Simulation summary

Formula; Space group; Method; Result
Ti2NbAu; P4/mmm; r²SCAN; E_form -0.25 eV per atom
ZnBeTe2; P3m1; r2SCAN+rVV10; energy spacing of the two uppermost valence bands 0.00 eV
double perovskite La2CuIrO6; P21/c; HSE; calculated Eg^dir 0.95 eV
Sc4Pd7Ge6; Im-3m; r²SCAN; "rigidity modulus 54.1 GPa; modulus of elasticity 143 GPa; Poisson's coefficient ν 0.32; density 8.00 g/cm3; bulk modulus (K) 134 GPa; universal anisotropy index A^U 0.04"
C17H11MnN5S2; C2/c; r2SCAN+rVV10; electron effective mass 1.80 m0
Ag2In2GeS6; Cc; r²SCAN; electron effective mass 0.26 m0
Th2BeSiC; P21/m; r²SCAN; density of states at the Fermi level 0.33 per eV per atom
Cd2OS; Cmc21; r2SCAN + SOC; r2SCAN Eg w/ SOC 0.47 eV